First-principles data

Q: What does r2SCAN+rVV10 give for a free-standing 2D crystal of PbSnSe₃ (+1.2% in-plane uniaxial strain perpendicular to the shortest lattice vector)?
A: The mean density of states in a window of roughly ±0.2 eV centred on EF is 0.342 states/eV per atom.

Task: estimate the LDA result for ZrMoN₂ (space group R-3m) (lattice fixed to that of ZrTiN₂).
Answer: mean density of states in a window of roughly ±0.2 eV centred on EF 0.497 states/eV per atom and average vF 5.317 10⁵ m/s

Q: What does r²SCAN give for Si₂CGe (space group Pmn2₁) (ε_biax = -2.25% in the (001) plane)?
A: The mean density of states in a window of roughly ±0.2 eV centred on EF is 0.113 states/eV per atom.

Q: What does GGA-PBEsol give for D019 V₃Sn?
A: The mean density of states in a window of roughly ±0.2 eV centred on EF is 1.346 states/eV per atom.

Q: What does GGA-PBE give for Cu₂PbSnTe₄ (space group I-4) (ε_biax = +2.4% in the (100) plane)?
A: The mean density of states in a window of roughly ±0.2 eV centred on EF is 0.464 states/eV per atom.

Task: estimate the PBE+D3(BJ) result for a sheet of V4Se3S3Te2.
Answer: mean density of states in a window of roughly ±0.2 eV centred on EF 0.559 states/eV per atom, spin polarization near EF -7.96 % and highest spin magnetic moment among all atomic sites 0.848 μ_B

Task: estimate the LDA result for a free-standing 2D crystal of HfNbS₄ (in-plane εxx = εyy = +2%).
Answer: mean density of states in a window of roughly ±0.2 eV centred on EF 0.429 states/eV per atom, elastic strain energy 8.885 meV/atom and mean in-plane stress (σxx + σyy)/2 (negative in compression) 2.025 N/m

Q: What does r²SCAN give for CsCl-type CuZr (uniaxial strain ∥ [110]: +1.6%)?
A: The mean density of states in a window of roughly ±0.2 eV centred on EF is 1.339 states/eV per atom, the average vF is 3.034 10⁵ m/s and the highest spin magnetic moment among all atomic sites is 0.000 μ_B.